| compound | symmetry | case | theory | remark | E_f [eV] |
|---|---|---|---|---|---|
| RuS | - | neutral Ru vacancy in a sheet, 36-atom cell, Ru-rich | WC | doubtful: it includes the strain energy of another functional's geometry | 0.76 |
| Sr-Cu-Ga-Sn compound Sr2Cu4GaSn3 | P-4m2 | neutral v_Sn (5-fold site), vs. pure elements, 30 atoms/cell | r2SCAN | doubtful | 2.03 |
| Al5As2Sb3 | R3m | neutral Al vacancy (site 5 of 5), 40-atom cell, from the pure elements | r2SCAN+D3(BJ)-ATM | doubtful | 2.85 |
| Cd4OF6 | P42/nmc | neutral Cd interstitial, 44-atom cell, from the pure elements | SevenNet-0+D3(BJ) (machine-learned potential) | - | 0.62 |
| Ru5Rh7 | P2/m | neutral Ru vacancy (next to 6 Rh and 6 Ru), 24-atom cell, Ru-rich | SevenNet-0 (machine-learned potential) | - | 1.44 |
| Ti-W-Mo-Al compound TiWMoAl9 | Fmm2 | neutral v_Al (next to 8 Al, 2 Mo and 2 W), vs. pure elements, 36 atoms/cell | HSE06 | doubtful: it includes the strain energy of another functional's geometry | 0.97 |
| NbRh5Si (niobium rhodium silicide) | P4/mmm | neutral N_i, vs. pure elements, 28 atoms/cell | WC | doubtful: it includes the strain energy of another functional's geometry | -0.15 |
| GeSi11 | P31m | neutral Ge_Si (site 2 of 5), 36-atom host supercell, Ge-rich regime | LDA | doubtful: it includes the strain energy of another functional's geometry | 0.04 |